First-principles data

## AuSc₂Y in #71
r2SCAN results
wavelength (dip in reflectance): 630 nm
reflectance (dip in reflectance): 50 %

## Ca₂B₈O₁₅ in #2
HSE06 results
sizes of the largest moments within atomic spheres (O): 0.55 μB

## Cs5AgBr4 in I4/mmm
r²SCAN+rVV10 results
energy above hull: 84 meV/atom
cohesive energy: 2.86 eV/atom
density: 3.79 g/cm³

## MoWB₂ in #109
r2SCAN results
plasma frequency: 5.65 eV
rms Fermi velocity: 6.51 ×10⁵ m/s
resistivity times mean free path: 10.6 ×10⁻¹⁶ Ω m²
lowest plasma frequency: 4.83 eV
highest plasma frequency: 6.02 eV
resistivity times mean free path along best axis: 9.40 ×10⁻¹⁶ Ω m²

## BiPtPd in #12
r2SCAN results
energy of formation: -0.2 eV/atom

## SnBa₃N in #221, 119Sn Mössbauer effect
r²SCAN+rVV10 results
isomer shift against CaSnO3 or SnO2 (Sn): 1.98 mm/s
quadrupole splitting (Sn): 0.00 mm/s

## Co₂NbB in #14
r2SCAN results
plasma frequency: 1.25 eV
rms Fermi velocity: 1.19 ×10⁵ m/s
resistivity times mean free path: 41.1 ×10⁻¹⁶ Ω m²
lowest plasma frequency: 1.17 eV
highest plasma frequency: 1.31 eV
resistivity times mean free path along best axis: 37.3 ×10⁻¹⁶ Ω m²

## BaAl2Si2 in I4/mmm
r2SCAN results
shear modulus: 24.6 GPa
Young's modulus: 63.2 GPa
Poisson ratio: 0.29
density: 3.57 g/cm³
hydrostatic bulk modulus: 44.7 GPa
universal anisotropy index: 1.8

## PdCdF₆ in #148
r2SCAN results
mean electron mass: 3.70 m_e

## γII-FeLi₂SiO₄
HSE06 results
calculated band gap: 3.7 eV

## Ga₂PoSe₂ in #109
r²SCAN+rVV10 results
energy above hull: 0.0 meV/atom
cohesive energy: 3.33 eV/atom
density: 5.86 g/cm³
formation energy with spin-orbit coupling: -0.519 eV/atom

## PbPuH₂F₈ in #12
r2SCAN results
energy of formation: -2.8 eV/atom

## CaFeB4 in Pbam
r2SCAN results
nearest neighbours (B–B): 1.70 Å
nearest neighbours (Fe–B): 2.21 Å
nearest neighbours (Ca–B): 2.57 Å

## RuLa₂Ge in #11
r2SCAN results
nearest neighbours (Ru–Ge): 2.60 Å
nearest neighbours (La–Ru): 2.87 Å

## Gd2TiMoO8 in I-4
HSE06 results
calculated least direct gap: 3.91 eV

## Ga₄NiCo₂Mn in #166
r2SCAN results
absorption of a small sphere in water (400 to 700 nm): 18 μm²/μm³
absorption of a small sphere in water (700 to 1350 nm): 7.8 μm²/μm³